| Formula | Symmetry | System | experiment | Method | Result |
|---|---|---|---|---|---|
| B₂HfOsReTa₂ | No. 38 | - | - | a learned potential, harmonic, on a structure that the potential relaxed and DFT didn't | lowest zone-center optical phonon frequency (MLIP, imaginary shown as negative) 108 cm^-1; maximum phonon frequency at Γ from a machine-learned interatomic potential (no NAC) 649 cm^-1; phonon ω_min over cell-doubling q (ML potential, < 0 if imaginary) 58 cm^-1; largest imaginary phonon frequency from a machine-learning potential (given as negative, 0 if none) 0 cm^-1; maximum phonon frequency (machine-learning potential) 684 cm^-1; mean phonon frequency ⟨ω⟩ (MLIP) 280 cm^-1 |
| Ac2O3 | C2/m | temperature: 300 | - | r2SCAN meta-GGA | κL along c at 300 K (r2SCAN-BTE) 1.49 W m⁻¹ K⁻¹ |
| GeHfO₅Sr | No. 15 | temperature: 300 | - | Boltzmann equation in PET-MAD, on a structure that the potential relaxed and DFT didn't | average κL at 300 K (MLIP, BTE) 2.79 W m⁻¹ K⁻¹; lattice thermal conductivity (LTC) along the highest-LTC direction, MLFF-based BTE, 300 K 3.41 W m⁻¹ K⁻¹; lattice thermal conductivity along the least conductive direction at 300 K (BTE, machine-learned potential) 1.99 W m⁻¹ K⁻¹; ratio of maximum to minimum directional lattice thermal conductivity at 300 K from the Boltzmann transport equation with a machine learning interatomic potential 1.72; κL,avg (300 K, isotopically pure, BTE, MLIP) 2.80 W m⁻¹ K⁻¹; average phonon linewidth-to-frequency ratio at 300 K from the Boltzmann transport equation with a machine-learned interatomic potential 3.11 % |
| Cr₂Mo₄Nb₈O₇ | No. 123 | - | - | r2SCAN meta-GGA | ρ_calc 8.11 g/cm^3; ΔE vs. competing phases 88 meV atom⁻¹; energy of cohesion 6.21 eV per atom; D(EF) 0.47 per eV per atom |
| SnTe₃Zr | No. 62 | - | - | HSE06 hybrid DFT | V/N 34.3 Å^3/atom |
| AgO₇Si₂Ta | No. 100 | - | - | r2SCAN meta-GGA | calculated band-gap energy 3.58 eV |
| Mo3S4 | R-3 | - | superconducting temperature 1.85 K (Mo6PbS8 type) | isotropic Eliashberg theory in r2SCAN | isotropic Eliashberg Tc 16.4 K |
| Cu₃MoO₁₂Sm₄ | No. 11 | - | - | r2SCAN+U | V/N 13.6 Å^3/atom |
| Co₆GeMn₂Sb₄Zr₃ | No. 160 | - | - | r2SCAN meta-GGA | V/N 16.5 Å^3/atom |
| LuMg₂S₃ | No. 164 | - | - | r2SCAN+rVV10 | V/N 18.0 Å^3/atom |
| S₈Se₆W₇ | No. 190 | - | - | r2SCAN+rVV10 | net magnetic moment μ 0.00 Bohr magnetons per atom |
| O₉P₂Sb₂Tl₂ | No. 14 | - | - | DFT (PBEsol) | bulk modulus K 16 GPa |